{"formula": "barium metaniobate (BaNb2O6)", "sg": "P4/m", "xc": "r²SCAN", "energy separation ΔE to the next valence band [eV]": 0.00}